* CoAl2 in Fm-3m: vdW-DF3-opt1 (remark: without LO-TO splitting) maximum zone-center phonon frequency (no LO-TO splitting) 327 1/cm
* rhombohedral Fe3In2 in R-3m: MACE-MPA-0 (machine-learned potential) (remark: without LO-TO splitting) maximum zone-center phonon frequency (no LO-TO splitting) 189 1/cm
* GaAlPSb in Pmc21: SG4 (remark: without LO-TO splitting) maximum zone-center phonon frequency (no LO-TO splitting) 436 1/cm
* tetragonal PbNbNO2 in P4/mmm: CHGNet 0.3.0 (machine-learned potential) (remark: without LO-TO splitting) maximum zone-center phonon frequency (no LO-TO splitting) 457 1/cm
* rhombohedral HgPbSeTe in R3m: DFT-r2SCAN (remark: without LO-TO splitting) maximum zone-center phonon frequency (no LO-TO splitting) 143 1/cm
* rhombohedral Pd2CuAl4 in R-3m: SevenNet-0 (machine-learned potential) (remark: without LO-TO splitting) maximum zone-center phonon frequency (no LO-TO splitting) 288 1/cm
* Ag2ClI in P3m1, +1.5% uniaxial strain along [11-20], other dimensions held: DFT-PBEsol (remark: without LO-TO splitting) maximum zone-center phonon frequency (no LO-TO splitting) 182 1/cm
* trigonal Ni7AuSn8 in P-3m1: SevenNet-0 (machine-learned potential) (remark: without LO-TO splitting) maximum zone-center phonon frequency (no LO-TO splitting) 237 1/cm
* tetragonal Ta3Mo5 in P4/mmm: HSE12s (remark: without LO-TO splitting) maximum zone-center phonon frequency (no LO-TO splitting) 291 1/cm
* Zr8Ir5RhNi2 in Cm: PET-OMat-S (machine-learned potential) (remark: without LO-TO splitting) maximum zone-center phonon frequency (no LO-TO splitting) 215 1/cm
* tetragonal Ga5AsSb4 in I-4: DFT-PBEsol (remark: without LO-TO splitting) maximum zone-center phonon frequency (no LO-TO splitting) 241 1/cm
* monoclinic PbMg2Se3 in P2_1/m: PET-OMat-S (machine-learned potential) (remark: without LO-TO splitting) maximum zone-center phonon frequency (no LO-TO splitting) 271 1/cm